Simulation summary

| Compound | Symmetry | Case | Method | ΔE_f [eV/atom] |
|---|---|---|---|---|
| CaY₂Al₂ intermetallic | Pmmn, No. 59 | non-spin-polarized | DFT-r2SCAN | -0.3 |
| TaNbTe₄ (tantalum niobium telluride) | P2/m, No. 10 | - | DFT (LDA) | -0.4 |
| O₆Pb₂TeZn | R3m, No. 160 | - | DFT-r2SCAN | -1.3 |
| F₂O₃P₆Si₂ | P2, No. 3 | - | r2SCAN+rVV10 | -1.7 |
| B₃LuO₆ | Ibam, No. 72 | - | r2SCAN+rVV10 | -3.0 |
| YCu₂H (yttrium copper hydride) | P4/nmm, No. 129 | - | DFT-PBE | -0.3 |
| CaGaN (calcium gallium nitride) | P4/nmm, No. 129 | - | optB86b-vdW | -0.9 |
| ScAlSe3 | Pm | - | rev-vdW-DF2 | -1.3 |
| Ag₁₁Sb₅Si₆Te₂₂ | C2, No. 5 | - | r2SCAN+rVV10 | -0.1 |
| Ca₃NiGa₃Ge₂ (calcium nickel gallium germanide) | P6̄2m, No. 189 | - | DFT-PBE | -0.5 |
| SrGaGe (strontium gallium germanide) | P6̄m2, No. 187 | - | DFT-r2SCAN | -0.6 |
| Cs₂WTe₄ (cesium tungsten telluride) | P2₁/m, No. 11 | - | r2SCAN+rVV10 | -0.6 |